Computed values

Calculations on Sn$_2$SiGe$_3$ (No. 156) with optB88-vdW yield a density of states within about 0.4 eV of the Fermi level of 0.080 states/eV per atom.

Calculations on ZrTiS$_3$Se (No. 156) with r2SCAN+D3(BJ) yield a lattice constant a of 3.581 Å and a lattice constant c of 11.70 Å.

Calculations on the (010) surface of La3LuO6 (Cm) (5.8 Å film) with r2SCAN+D3(BJ) (remark: doubtful: the cell's symmetry or starting geometry may have kept it from a lower structure) yield an ionization energy of 3.99 eV.

Calculations on the neutral C self-interstitial in ordered Ge$_{0.5}$Si$_{0.5}$C (No. 160) (28 atoms per supercell) with DFT (PBEsol) yield a largest shift of a host atom of 0.660 Å.